Compound, Case, Theory, Remark, Result
bare W(110), "reaction Hf(MeCp)2Me(OMe) → C14H19HfO* + H* (by C-H scission; Hf(MeCp)2Me(OMe) = methoxo(methyl)bis(methylcyclopentadienyl)hafnium) at a full inhibitor layer of pyridine (bound by pyridine → C5H4N* + ½ H2; 4.7 per nm²), less one molecule per cell,, 1.48 nm² cell, gas at 10 Pa", transition-state theory on rev-vdW-DF2//r2SCAN+rVV10, "not checked against measurements; a product has no bond to the surface, and might desorb; the reference layer relaxed to a lower form; with estimated vibrations", log10(k_rev/s⁻¹) at 250 °C 8.7
bare C54-TiSi2(001), "reaction [C4H9O3P]H* + Hf(NMe2)4 → [C4H9O3P]Hf(NMe2)3* + HNMe2 (Hf(NMe2)4 = tetrakis(dimethylamido)hafnium) at a full inhibitor layer of butylphosphonic acid (bound by BuPO3H2 → PC4H10O3* + H*; 3.8 per nm²), less one molecule per cell,, 1.57 nm² cell, gas at 10 Pa", transition-state theory on optB88-vdW//r2SCAN+rVV10, "not checked against measurements; a chelated product may be lower; from a constrained structure, not a true saddle; the slab has a lower form; the true top may be higher; with estimated vibrations", log10(k_rev/s⁻¹) at 250 °C -0.7
clean Ru(0001) surface, "reaction [C6H13S]* + RuO4 → [C6H13S]ORuO3* at a full inhibitor layer of hexanethiol (bound by HexSH → C6H13S* + ½ H2; 5.7 per nm²), 1.57 nm² supercell, gas pressure 10 Pa", transition-state theory on optB88-vdW//r2SCAN+rVV10, "not checked against measurements; each molecule is taken to wait as the bound ion; from a constrained structure, not a true saddle; the top may be a constrained point on the way into the layer; with estimated vibrations", log10(k_rev/s⁻¹) at 250 °C 1.4; log10 of the reaction probability at 250 °C -4.5
amorphous SiO2 with 4.1 OH per 100 Å² of surface, "reaction O-H* + Hf(OtBu)4 → O-Hf(OtBu)3* + tBuOH (Hf(OtBu)4 = tetrakis(tert-butoxo)hafnium) at a full inhibitor layer of bis(dimethylamino)dimethylsilane (bound by SiMe2(NMe2)2 + H* → SiC4H12N* + C2H7N; 2.1 per nm²), less one molecule per cell,, 1.45 nm² supercell, gas pressure 10 Pa", transition-state theory on HSE06-D3(BJ)//r2SCAN+rVV10, not checked against measurements; one patch of a glass that a learned potential made; the reference layer relaxed to a lower form; the slab has a lower form; with estimated vibrations, log10(k_rev/s⁻¹) at 250 °C 9.4; log10 of the reaction probability at 250 °C -5.1
amorphous HfO2 with 6.7 OH per 100 Å² of surface, "reaction [C2H5O]* + HfI4 → I* + [C2H5O]HfI3 at a full inhibitor layer of ethanol (bound by EtOH + OH* → C2H5O* + H2O; 5.9 per nm²), less one molecule per cell,, 1.19 nm² supercell, gas pressure 10 Pa", transition-state theory on rev-vdW-DF2//r2SCAN+rVV10, "not checked against measurements; a lower path may exist; from a constrained structure, not a true saddle; in the adsorbed product the ligand only bridges to the surface; one patch of a glass that a learned potential made; the top may be a constrained point on the way into the layer; with estimated vibrations", log10(k_rev/s⁻¹) at 250 °C 0.4
TiN(100) (clean surface), "reaction [C2H3O2]* + WF6 → F* + [C2H3O2]WF5* at a full inhibitor layer of acetic acid (bound by AcOH → C2H3O2* + ½ H2; 5.6 per nm²), less one molecule per cell,, 1.78 nm² supercell, gas pressure 10 Pa", transition-state theory on r2SCAN+rVV10, "not checked against measurements; from a constrained structure, not a true saddle; other bonds change too; with estimated vibrations", log10(k_rev/s⁻¹) at 400 °C 10.6
hydroxylated monoclinic ZrO2 (-111) surface with a bridging OH density of 4.5 nm⁻², "reaction MoCl5 → MoCl4* + Cl*, 1.33 nm² supercell, gas pressure 10 Pa", transition-state theory on rev-vdW-DF2//r2SCAN+rVV10, this method missed its lab check on sticking probabilities; an unconfirmed saddle; other bonds change too; the saddle may be that of another motion; with estimated vibrations, log10(k_rev/s⁻¹) at 250 °C 6.7
"amorphous Si3N4 with 4.3 NH2 and 4.3 NH per nm², carrying the product of Mo(C6H6)2 → Mo(C6H6)* + C6H6", "reaction Mo(C6H6)* + H2 → MoH(C6H6)* + H* (with that H on an atom that held the fragment, with further changes of bonds), 1.16 nm² supercell, gas pressure 10 Pa", transition-state theory on r2SCAN+rVV10, not checked against measurements; a lower path may exist; its edge-sharing tetrahedra may be unusually reactive; one patch of a glass that a learned potential made; other bonds change too; the precursor's own reaction is doubtful; the slab has a lower form, log10(k_rev/s⁻¹) at 250 °C 1.3
clean Mo(110) surface, "reaction MoO2(acac)2 → MoO(acac)2* + O* (MoO2(acac)2 = bis(acetylacetonato)dioxomolybdenum) at a full inhibitor layer of acetic acid (bound by AcOH → C2H3O* + O* + ½ H2; 3.9 per nm²), 1.54 nm² supercell, gas pressure 10 Pa", transition-state theory on rev-vdW-DF2//r2SCAN+rVV10, not checked against measurements; other bonds change too; with estimated vibrations, log10(k_rev/s⁻¹) at 250 °C 5.1
amorphous Al2O3 with 7.2 OH per nm², "reaction acetone → acetone* (bound by its C and its O), 1.11 nm² cell, gas at 10 Pa", transition-state theory on HSE06-D3(BJ)//r2SCAN+rVV10, r2SCAN+rVV10 missed its lab check on sticking probabilities; a lower path may exist; one patch of a glass that a learned potential made; the slab has a lower form, log10(k_rev/s⁻¹) at 250 °C 5.7
bare Cu(111), "reaction C2H5O* + H2O → EtOH + OH* at a full inhibitor layer of ethanol (bound by EtOH → C2H5O* + ½ H2; 4.7 per nm²), 1.48 nm² cell, gas at 10 Pa", transition-state theory on optB88-vdW//r2SCAN+rVV10, r2SCAN+rVV10 missed its lab check on layers' densities and losses, log10(k_rev/s⁻¹) at 250 °C 11.3; Arrhenius activation energy for desorption of the gaseous product at 250 °C 0.74 eV; log10 k_des (k_des in s⁻¹) for the gaseous product at 250 °C 9.9; log10 of the reaction probability at 250 °C -3.2